bare RuAl(110), ordered monolayer of the thiol C12H23F3S (R-SH → RS* + ½ H2, R = 12,12,12-trifluorododecyl), 3.19 molecules per nm², 2 per cell; r²SCAN+rVV10 on rev-vdW-DF2 geometries (remark: this kind of calculation missed its lab check; r2SCAN+rVV10's magnetism here may be an artefact; such changes were mostly too negative); coating-induced work function change: -0.10 eV
bare Ir(111) substrate, ordered monolayer of the phosphonic acid C12H27O3P (R-PO(OH)2 → RPO3* + H2, R = dodecyl), coverage 3.93 molecules nm⁻², 1 per surface cell; rev-vdW-DF2 (remark: this kind of calculation missed its lab check; such changes were mostly too negative); coating-induced work function change: -1.72 eV
hydroxylated α-Al2O3(0001), with 15.3 bridging OH per nm², ordered monolayer of the silanetriol C6H3F5O3Si (O-H* + R-Si(OH)3 → O-Si(OH)2R* + H2O, R = pentafluorophenyl), 3.41 molecules per nm², 2 per cell; BEEF-vdW on rev-vdW-DF2 geometries (remark: this kind of calculation missed its lab check; such changes were mostly too negative; the silanes aren't cross-linked); work function change upon coating (vacuum level shift, no band bending): 1.89 eV
bare Ni(111), ordered monolayer of the alkyne C10H18 (R-C≡CH → RCC* + ½ H2, R = octyl), 4.81 molecules per nm², 1 per cell; optB88-vdW on rev-vdW-DF2 geometries (remark: this kind of calculation missed its lab check; such changes were mostly too negative; noisy by about 0.05 eV); coating-induced work function change: -1.45 eV
bare rutile TiO2(110), ordered monolayer of the carboxylic acid C13H10O2 (R-COOH → RCOO* + H*, R = biphenyl-4-yl, H* on a surface anion), 5.23 molecules per nm², 2 per cell; BEEF-vdW on rev-vdW-DF2 geometries (remark: this kind of calculation missed its lab check; sensitive to the slab's thickness; such changes were mostly too negative; not every molecule is bonded to the surface; protons moved, so the layer isn't quite the equation's product); work function change upon coating (vacuum level shift, no band bending): -2.44 eV
bare tetragonal SrTiO3(001), TiO2-ended, ordered monolayer of the phosphonic acid C12H27O3P (R-PO(OH)2 → RPO3H* + H*, R = dodecyl, H* on a surface anion), 4.95 molecules per nm², 3 per cell; BEEF-vdW on rev-vdW-DF2 geometries (remark: this kind of calculation missed its lab check; such changes were mostly too negative; a proton has passed between the heads, so the equation gives their average form); work function change upon coating (vacuum level shift, no band bending): -0.68 eV
bare (100)-oriented TiN surface, ordered monolayer of the thiol C7H8S (R-SH → RS* + ½ H2, R = benzyl), coverage 3.2 molecules nm⁻², 2 per surface cell; optB88-vdW on rev-vdW-DF2 geometries (remark: this kind of calculation missed its lab check; such changes were mostly too negative; noisy by about 0.05 eV); coating-induced work function change: 0.99 eV
bare Ag(111) substrate, ordered monolayer of the thiol C11H24OS (R-SH → RS* + ½ H2, R = 11-hydroxyundecyl), coverage 5.56 molecules nm⁻², 2 per surface cell; rev-vdW-DF2 (remark: this kind of calculation missed its lab check; without the metal adatoms that real thiolates bind; such changes were mostly too negative); coating-induced work function change: 0.40 eV
bare rutile GeO2(110), ordered monolayer of the phosphonic acid C8H19O3P (R-PO(OH)2 → RPO3H* + H*, R = octyl, H* on a surface anion), 4.2 molecules per nm², 3 per cell; BEEF-vdW on rev-vdW-DF2 geometries (remark: this kind of calculation missed its lab check; sensitive to the slab's thickness; such changes were mostly too negative; not every molecule is bonded to the surface; a proton has passed between the heads, so the equation gives their average form); work function change upon coating (vacuum level shift, no band bending): -2.34 eV
bare β-Ga2O3(010), ordered monolayer of the amine C6H7N (R-NH2 → RNH2*, R = phenyl), 2.91 molecules per nm², 2 per cell; BEEF-vdW on rev-vdW-DF2 geometries (remark: this kind of calculation missed its lab check; such changes were mostly too negative); work function change upon coating (vacuum level shift, no band bending): -1.46 eV
bare m-ZrO2(001) surface, ordered monolayer of the amine C6H7N (R-NH2 → RNH2*, R = phenyl), coverage 3.73 molecules nm⁻², 1 per surface cell; rev-vdW-DF2 (remark: this kind of calculation missed its lab check; such changes were mostly too negative; the surface may rebuild to a lower form); work function change upon coating (vacuum level shift, no band bending): -1.67 eV
bare Al(111), ordered monolayer of the carboxylic acid C7HF5O2 (R-COOH → RCOO* + ½ H2, R = pentafluorophenyl), 3.63 molecules per nm², 2 per cell; optB88-vdW on rev-vdW-DF2 geometries (remark: this kind of calculation missed its lab check; such changes were mostly too negative; noisy by about 0.05 eV; a thicker slab binds a little more weakly); coating-induced work function change: 0.20 eV
bare Rh(111), ordered monolayer of the carboxylic acid C13H10O2 (R-COOH → RCOO* + ½ H2, R = biphenyl-4-yl), 4.6 molecules per nm², 2 per cell; BEEF-vdW on rev-vdW-DF2 geometries (remark: this kind of calculation missed its lab check; such changes were mostly too negative); coating-induced work function change: -1.76 eV
bare (0001) surface of θ-TaN ending in an Ta layer, ordered monolayer of the thiol C4H10S (R-SH → RS* + ½ H2, R = butyl), coverage 3.84 molecules nm⁻², 2 per surface cell; rev-vdW-DF2 (remark: this kind of calculation missed its lab check; such changes were mostly too negative); coating-induced work function change: -1.91 eV
bare Au(111) substrate, ordered monolayer of the carboxylic acid C12H22O2 (R-COOH → RCOO* + ½ H2, R = undec-10-enyl), coverage 4.58 molecules nm⁻², 1 per surface cell; optB88-vdW on rev-vdW-DF2 geometries (remark: this kind of calculation missed its lab check; such changes were mostly too negative; noisy by about 0.05 eV; without the herringbone reconstruction); coating-induced work function change: -0.56 eV
bare hexagonal La2O3(0001), ordered monolayer of the sulfonic acid C10H5F17O3S (R-SO3H → RSO3* + H*, R = 1H,1H,2H,2H-perfluorodecyl, H* on a surface anion), 3.74 molecules per nm², 2 per cell; optB88-vdW on rev-vdW-DF2 geometries (remark: this kind of calculation missed its lab check; such changes were mostly too negative; includes a rearrangement of the surface); work function change upon coating (vacuum level shift, no band bending): 1.14 eV